{"compound": "SnGeSi8", "space_group": "P1, #1", "system": "neutral germanium-on-silicon antisite defect (GeSi) (site 6 of 8), 30-atom supercell", "method": "hybrid DFT (HSE06)", "calculated widest gap near the Fermi level [eV]": 0.847, "calculated gap between filled and empty levels [eV]": 0.847}